First-principles data

The band of the symmetric W-F stretch of F bonded to W (one mode per cell) at the reacting site after the step O-SiMe3* + WF6 → O-WF5* + SiMe3F (earlier: SiMe3(NMe2) binds at O-H and loses NMe2 as HNMe2) on α-cristobalite SiO2(101) with 4.9 single silanols per nm² (1.6 nm² cell) was studied in GGA-PBEsol (remark: not checked against measurements; the product may have lower forms; less sure, as it couples to atoms that were held), where its I_IR per cell (E ⊥ surface) equals 53 km/mol.